Simulation summary

Calculations on neutral V_S (site 1 of 7) in Nb3MoS7Se (R3m) (vs. pure elements, 36 atoms/cell) with r2SCAN+SOC (remark: doubtful: it includes the strain energy of another functional's geometry) yield a defect formation enthalpy ΔHf of 3.30 eV. With HSE03, we obtain for neutral Zn_Ga (4-fold site) in ZnGa5O8 (I-4m2) (periodic cell with 28 atoms) a density of states within about 0.4 eV of the Fermi energy of 0.040 states/eV per atom. Calculations on a (110)-oriented surface of SnPtGe (F-43m) (8.8 Å thick layer) with r2SCAN+SOC yield a calculated Eg of 0.00 eV. Calculations on Cs2Rb4Au6Sb3As (Pm) with PBEsol yield a Sb–neighbour distance averaged over the 3 closest atoms of 2.655 angstrom and an As–neighbour distance averaged over the 3 closest atoms of 2.516 angstrom.